At the DFT (r2SCAN) level, the Sc_{Si}–H_{i} pair in 4H-SiC (P63mc, no. 186) (4H polytype, charge -2, Cs symmetry, atom: the defect's H, with 3 Si, 1 Sc and 3 C as neighbours) shows a highest local vibrational mode (LVM) frequency with only this atom allowed to move of 1677 cm-1, a single-atom vibrational frequency along the axis of intermediate stiffness with all other atoms frozen of 1295 cm-1 and a lowest principal Einstein frequency of the atom with the rest of the lattice held fixed of 1240 cm-1. According to rev-vdW-DF2, the reaction Al(Me-amd)(CH3)* → Al(CH3)* + Me-amd* on Ru(0001) (Me-amd: N,N'-dimethylacetamidinate) has a d(Al–N) at the transition state for the bond being cleaved of 2.76 Å, an imaginary frequency of the transition state (magnitude, rigid slab) of 111 cm-1, a transition-state net Bader charge of the adsorbate of 0.64 e and a ZPVE correction to the forward barrier height of 0.01 eV. According to HSE06 on r2SCAN geometries, an O atom (bonded to 1 In, 1 Ga and 2 Zn; 2.73 Å from the defect) at an O vacancy holding two H (charge 0; as two H on metals; the missing O was bonded to 2 In and 2 Zn; nearest metals Zn at 2.0 Å, In at 2.1 Å, In at 2.2 Å, Zn at 2.5 Å and Zn at 3.4 Å) in amorphous multicomponent oxide with In, Ga and Zn cations in a mole ratio of 2:1:1 (remark: such values missed their lab check; a learned potential made the glass) has a ¹⁷O C_Q of 1.90 MHz. According to ωB97M-V//r2SCAN+rVV10, the reaction Hf(NEtMe)4 → HfC12H32N4(H)* (in which the surface's O-H bond parts, with what it took from the surface in brackets; Hf(NEtMe)4 = tetrakis(ethylmethylamido)hafnium) at a full inhibitor layer of acetylacetone (enol) (bound by Hacac + OH* → C5H7O2* + H2O; 3.3 per nm²) on amorphous HfO2 with 6.7 OH per nm² (1.19 nm² cell) (remark: not checked against measurements; a product has no bond to the surface, and might desorb; one patch of a glass that a learned potential made) has a ΔE_rxn (separated reactants → adsorbed products) of 0.28 eV. According to HSE06 on r2SCAN geometries, a Ga atom (bonded to 4 O; 3.09 Å from the defect) at interstitial H (charge -1; as H on metal; nearest metals Zn at 1.7 Å, In at 1.9 Å, Ga at 3.1 Å, Ga at 3.4 Å and Zn at 3.4 Å) in amorphous InGaZnO4 of low density (5.53 g/cm³) (remark: such values missed their lab check; a learned potential made the glass; usually not the lowest form at this charge) has a ⁷¹Ga C_Q of -15.2 MHz. At the ωB97X-D3(BJ) level, gas-phase H2 oxidative addition to the (acac)Ir fragment giving (acac)IrH2 (acac: acetylacetonate) shows a H···H separation in the product (cleaved bond) of 1.58 Å, a H–H Mayer bond order in the product (cleaved bond) of 0.08, a length of the newly formed Ir–H bond in the product of 1.56 Å, a Mayer bond index for the Ir-H bond formed in the product of 0.90 and a Hirshfeld (stockholder) charge of iridium in the product of 0.14 e. At the HSE06-D3(BJ)//r2SCAN+rVV10 level, the reaction O-H* + Zr(NMe2)4 → O-Zr(NMe2)3* + HNMe2 (Zr(NMe2)4 = tetrakis(dimethylamido)zirconium) at a full inhibitor layer of acetic acid (bound by AcOH + OH* → C2H3O2* + H2O; 3.4 per nm²), less one molecule per cell, on amorphous SiO2 with 4.1 OH per nm² (1.45 nm² cell) (remark: not checked against measurements; one patch of a glass that a learned potential made; the slab has a lower form) shows a ΔE_rxn (separated reactants → adsorbed products) of -2.30 eV and an overall energy change of reaction from isolated reactants to isolated products of -1.53 eV. According to PBEsol ΔSCF on r2SCAN+rVV10 geometries, an I atom (bonded to 5 F) of gaseous iodine pentafluoride (IF5) (isolated molecule) has an EB(I 3d5/2) (E_vac = 0, calibrated to one experimental line) of 632.91 eV and a chemical shift ΔEb of the iodine 3d5/2 binding energy relative to iodine bonded to hydrogen in HI vapour of 5.35 eV. At the r2SCAN+rVV10//rev-vdW-DF2 level, SiH3SiH2SiH2 on Si-terminated C54 TiSi2(111) with 17.6 preadsorbed Ti atoms per nm² (simulation cell of 1.36 nm² in the surface plane) (remark: the same calculation in rev-vdW-DF2 missed its lab check on clean surfaces; the program warned about an electronic state; an adsorbed state may be short-lived) shows a formation energy with SiH4(g) and H2(g) as reference states of -2.65 eV and a weakening of adsorption relative to the clean surface (positive if weaker) of -1.85 eV. At the DFT (r2SCAN) level, amorphous indium zinc oxide (1:5 In:Zn) with one O replaced by N (in place of an O atom that was bonded to four Zn atoms at 1.95, 1.96, 1.96 and 2.01 Å) (remark: a learned potential made the glass; not checked against measurements, and a related check on crystals missed; one site in one model) shows a reaction energy ΔE for V_O (charge 0) + ½N2 → filled site (charge -1) with EF at the conduction band minimum (negative if favourable) of 0.43 eV and a reaction energy ΔE for V_O (charge +2) + ½N2 → filled site (charge -1) with EF at the conduction band minimum (negative if favourable) of 1.52 eV. According to rev-vdW-DF2//r2SCAN+rVV10, the reaction Mo(CO)6 → Mo(CO)5* + CO on amorphous Si2N2O surface terminated with 1.7 NH2, 3.4 OH and 3.4 NH groups per nm² (lateral cell area: 1.18 nm²) (remark: r2SCAN+rVV10 missed its lab check on barriers; its edge-sharing tetrahedra may be unusually reactive; one patch of a glass that a learned potential made; the slab has a lower form) has an activation energy from the adsorbed state of 1.20 eV and an ETS relative to the separated reactants of 0.71 eV. According to ωB97M-V/SMD//B3LYP-D4, Si nitride Si-N scission by NH3 (SiF3-NHSiH3 cluster, aqueous phase) (plus 3 explicit H2O, etchant conc. 1 M, proceeding associatively) (remark: this method missed its lab check) has an E_elec(RC) rel. to isolated reactants of -20.9 kJ mol⁻¹, a ΔE_elec of the first intermediate (adduct) vs. separated reactants of -113.1 kJ mol⁻¹, an electronic energy of the second transition state (hydrogen transfer) with respect to the isolated reactants of -58.3 kJ mol⁻¹, an Eel(INT2, adduct) − Eel(separated reactants) of -86.2 kJ mol⁻¹, an electronic energy of transition state 3, where the silicon–nitrogen bond forms, relative to infinitely separated reactants of -57.2 kJ mol⁻¹ and an electronic energy ΔE of the third reaction intermediate (adduct) measured from the separated reactants of -122.0 kJ mol⁻¹. According to optB88-vdW//rev-vdW-DF2, the reaction Ru(EtCp)2* + H* → Ru(EtCp)* + EtCpH* on Al-terminated RuAl(100) (EtCpH: 1-ethylcyclopentadiene) (remark: the same calculation in rev-vdW-DF2 missed its lab check; only an estimate, as no saddle converged) has an ETS − EIS, with the reactants adsorbed separately as the initial state of 2.31 eV. According to DD-PBE0 on HSE06 geometries, the Co_{Zn} defect in ZnO (charge +1, spin 2, about Cs symmetry, nucleus: Co with 4 O at 1.86 to 1.89 Å, part of the defect and with the most spin) (remark: transition-metal guests' couplings missed their lab check; the orbital term is left out, and may be large) has a ⁵⁹Co isotropic hyperfine parameter a of -157 MHz and a b(⁵⁹Co) (defined by A∥ = a + 2b) of 45.5 MHz. At the harmonic transition-state theory on rev-vdW-DF2 level, surface decomposition of CH3C(CH3)NCCH3* to CH3C(CH2)NCCH3* + H* on the Si termination of CoSi2(111) (remark: this method missed its lab check on barriers) shows a lg(k_fwd/s⁻¹) at 200 °C of 5.2, a lg(k_fwd/s⁻¹) at 300 °C of 6.5, a lg(k_fwd/s⁻¹) at 400 °C of 7.4 and a base-10 logarithm of the per-site reverse rate constant in s⁻¹ at 300 °C and unit coverages of 6.3. At the transition-state theory on optB88-vdW//r2SCAN+rVV10 level, the reaction Mo(PhEt)2 → C16H19Mo* + H* (by C-H scission; Mo(PhEt)2 = bis(ethylbenzene)molybdenum) at a full inhibitor layer of aniline (bound by aniline → C6H6N* + ½ H2; 2.6 per nm²), less one molecule per cell, on bare Mo(110) (1.54 nm² cell, gas at 10 Pa) (remark: not checked against measurements; a spectator ligand has slipped on or left its metal; with estimated vibrations) shows an Ea(from adsorbed state, 250 °C) in the Arrhenius rate law of 0.04 eV, a log k (base 10, k in s⁻¹) for the surface reaction from the adsorbed state at 250 °C of 12.7 and a log10 of the backward rate constant (s⁻¹) at 250 °C of 3.0.